Simulation summary

Q: What does r2SCAN+SOC give for conduction electrons in Ca3TeSe2 in #164?
A: The S at carrier concentration 1e+18 cm⁻³ and T = 900 K is -637 uV/K, the S at carrier concentration 1e+19 cm⁻³ and T = 900 K is -439 uV/K, the S at carrier concentration 1e+20 cm⁻³ and T = 900 K is -246 uV/K and the S at carrier concentration 1e+21 cm⁻³ and T = 900 K is -86 uV/K.